HSE06+BSE gives TaLuO$_4$ (C2/c) (in the unit cell of LaTaO$_4$) (remark: doubtful) a binding energy of the first direct exciton of 0.881 eV, a lowest bright exciton energy of 5.076 eV and a real part of the complex refractive index at 589 nm with excitonic effects of 2.149.
HSE06+BSE predicts that Na2CdCl4 (Cmmm) (on the lattice of Na2CdBr4) has a binding energy of the first direct exciton of 1.536 eV, a lowest bright exciton energy of 4.099 eV and a real part of the complex refractive index at 589 nm with excitonic effects of 1.740.